Computed values

HSE06+D3 gives MoSeS (space group P63mc) a calculated minimum direct energy gap of 2.15 eV, a crystallographic density D_x of 6.49 g cm⁻³ and an energy relative to competing phases of 5 meV atom⁻¹.
HSE06 hybrid DFT gives PtRbH (space group P4/mmm) a calculated minimum direct energy gap of 1.79 eV.
HSE06 hybrid DFT predicts that NbSeI (space group F-43m) has a calculated minimum direct energy gap of 1.22 eV.
r2SCAN+rVV10 predicts that In3TaSe4 (space group I-43m) has a calculated minimum direct energy gap of 1.86 eV.
HSE06 hybrid DFT predicts that InK3F6 (space group R-3) has a calculated minimum direct energy gap of 7.77 eV.
HSE06 hybrid DFT gives Bi3NaO4Br2 (space group Amm2) a calculated minimum direct energy gap of 3.83 eV.
HSE06 hybrid DFT gives AgAlO2 (space group I-42d) a calculated minimum direct energy gap of 2.64 eV, a crystallographic density D_x of 5.43 g cm⁻³ and an energy relative to competing phases of 46 meV atom⁻¹.
HSE06+D3 predicts that CuSi2P3 (space group Imm2) has a calculated minimum direct energy gap of 0.21 eV, a crystallographic density D_x of 3.40 g cm⁻³ and an energy relative to competing phases of 7 meV atom⁻¹.
HSE06 hybrid DFT predicts that ZnAsP (space group I212121) has a calculated minimum direct energy gap of 2.17 eV, a crystallographic density D_x of 4.70 g cm⁻³ and an energy relative to competing phases of 101 meV atom⁻¹.
In the lab, Cu2ZnSiSe4 (wurtz-stannite, Pmn21) shows a smallest direct gap of 2.35 eV (300 K). HSE06 hybrid DFT gives copper zinc silicon selenide (space group Pmm2) a calculated minimum direct energy gap of 0.55 eV.
r2SCAN meta-GGA gives AlMgCe3S7 (space group P63) a calculated minimum direct energy gap of 0.90 eV.
HSE06 hybrid DFT predicts that CaLi2O2 (space group P-3m1) has a calculated minimum direct energy gap of 6.66 eV, a crystallographic density D_x of 2.74 g cm⁻³ and an energy relative to competing phases of 27 meV atom⁻¹.
HSE06+D3 gives InBiTeSe2 (space group P63mc) a calculated minimum direct energy gap of 0.98 eV, a crystallographic density D_x of 7.42 g cm⁻³ and an energy relative to competing phases of 11 meV atom⁻¹.
r2SCAN meta-GGA predicts that cesium tetrafluoroberyllate (space group Pnma) has a calculated minimum direct energy gap of 7.91 eV.
Experiment gives BiTeI (P3m1) a density of 6.91 g/cm³ (experimental density). Experiment gives BiTeI (P-3m1) a band gap of 0.38 eV. HSE06+D3 predicts that BiTeI (space group P3m1) has a calculated minimum direct energy gap of 1.56 eV, a crystallographic density D_x of 7.21 g cm⁻³ and an energy relative to competing phases of -21 meV atom⁻¹.
Measurements on PbSnF4 (fluorite, Fm-3m) find a band gap of 3.5 eV (quenched to room temperature). DFT (PBEsol) predicts that α-lead tin fluoride has a calculated minimum direct energy gap of 3.39 eV.